Simulation summary

When ordered Ga0.8Al0.2P [#82] is calculated with PET-OMAD-S (machine-learned potential), the softest optical mode frequency at q = 0 (negative if unstable) is 105.5 cm-1. We ran PET-MAD-S 1.6+D3(BJ) (machine-learned potential) on SnPt2S2Se4 [#5] and found that its softest optical mode frequency at q = 0 (negative if unstable) is 72.97 cm-1. We ran GGA-PBEsol on PtNiGeSi [#99] and found that its softest optical mode frequency at q = 0 (negative if unstable) is 88.54 cm-1. We ran GGA-PBE on TiTaSi2 [Immm] and found that its softest optical mode frequency at q = 0 (negative if unstable) is 47.39 cm-1. When CdInAlO4 [#160] is calculated with SevenNet-0+D3(BJ) (machine-learned potential), the softest optical mode frequency at q = 0 (negative if unstable) is 65.00 cm-1. When Sc5InN6 [#12] is calculated with PET-MAD-S 1.6 (machine-learned potential), the softest optical mode frequency at q = 0 (negative if unstable) is 135.8 cm-1. When MoSeTe [#160] is calculated with PET-OMAD-S+D3(BJ) (machine-learned potential), the softest optical mode frequency at q = 0 (negative if unstable) is 148.4 cm-1. We ran GGA-PBEsol on RbLi4La [#191] and found that its softest optical mode frequency at q = 0 (negative if unstable) is -49.71 cm-1. We ran PET-OMat-S (machine-learned potential) on Ni3Sn2Sb2 [#12] and found that its softest optical mode frequency at q = 0 (negative if unstable) is 87.86 cm-1. We ran PET-OMat-S (machine-learned potential) on IrNiGaBi [Pmn21] and found that its softest optical mode frequency at q = 0 (negative if unstable) is 45.16 cm-1. When ordered Ta0.25Nb0.75O2 [#65] is calculated with MACE-MPA-0 (machine-learned potential), the softest optical mode frequency at q = 0 (negative if unstable) is 42.06 cm-1. When HfNbCrN3 [P3m1] is calculated with MACE-MPA-0 (machine-learned potential), the softest optical mode frequency at q = 0 (negative if unstable) is 94.24 cm-1. We ran PET-OMat-S (machine-learned potential) on Fe2Ni3 [#12] and found that its softest optical mode frequency at q = 0 (negative if unstable) is 145.0 cm-1. We ran GGA-PBEsol on PdNiGeSi [#25] and found that its softest optical mode frequency at q = 0 (negative if unstable) is 107.4 cm-1. We ran GGA-PBEsol on ZrMoN2 [P-6m2] and found that its softest optical mode frequency at q = 0 (negative if unstable) is 175.3 cm-1. When an ultrathin sheet of BN [#187] (2 layers) is calculated with rev-vdW-DF2, the softest optical mode frequency at q = 0 (negative if unstable) is 31.78 cm-1. When ordered Zr0.5Ti0.5Si [#31] is calculated with SevenNet-0 (machine-learned potential), the softest optical mode frequency at q = 0 (negative if unstable) is 119.8 cm-1. When Zn5S3SeTe [#44] is calculated with GGA-PBE, the softest optical mode frequency at q = 0 (negative if unstable) is 46.49 cm-1. When Cd2Zn3Se2Te3 [#160] is calculated with MACE-MPA-0 (machine-learned potential), the softest optical mode frequency at q = 0 (negative if unstable) is 24.01 cm-1. We ran GGA-PBEsol on Pb6S5Se [P-3m1] and found that its softest optical mode frequency at q = 0 (negative if unstable) is 28.84 cm-1. We ran GGA-PBEsol on ordered Mg0.8Zn0.2O [#139] and found that its softest optical mode frequency at q = 0 (negative if unstable) is 130.6 cm-1 and its direction-averaged optical dielectric constant is 3.560. When CaAl2PbSi [P3m1] is calculated with GGA-PBE, the softest optical mode frequency at q = 0 (negative if unstable) is 62.40 cm-1. We ran GGA-PBEsol on CsTlP2S6 [#44] and found that its softest optical mode frequency at q = 0 (negative if unstable) is 23.17 cm-1, its direction-averaged optical dielectric constant is 5.024 and its directionally averaged long-wavelength refractive index is 2.241. We ran SevenNet-l3i5 (machine-learned potential) on TaWGeSi3 [Amm2] and found that its softest optical mode frequency at q = 0 (negative if unstable) is 78.23 cm-1. We ran PET-MAD-S 1.6 (machine-learned potential) on ordered TiSi0.5Ge0.5 [#12] and found that its softest optical mode frequency at q = 0 (negative if unstable) is 63.90 cm-1. When L12 Ni3Pd [#221] is calculated with MACE-MPA-0 (machine-learned potential), the softest optical mode frequency at q = 0 (negative if unstable) is 149.7 cm-1. We ran MACE-MPA-0 (machine-learned potential) on Mn2FeNi [#123] and found that its softest optical mode frequency at q = 0 (negative if unstable) is 169.1 cm-1. When PbSnTe3 [#160] is calculated with PET-OMAD-S (machine-learned potential), the softest optical mode frequency at q = 0 (negative if unstable) is 49.46 cm-1. When GeSi2C2Sn [#119] is calculated with PET-MAD-S 1.6 (machine-learned potential), the softest optical mode frequency at q = 0 (negative if unstable) is 138.9 cm-1. When Fe2PtNi [#47] is calculated with EAM (force field), the softest optical mode frequency at q = 0 (negative if unstable) is 92.67 cm-1. We ran MACE-MPA-0 (machine-learned potential) on FeTaO4 [#14] (remark: not the ground state) and found that its softest optical mode frequency at q = 0 (negative if unstable) is 67.38 cm-1. When Ni2Cu3Al5 [#123] is calculated with GGA-PBE, the softest optical mode frequency at q = 0 (negative if unstable) is 85.55 cm-1.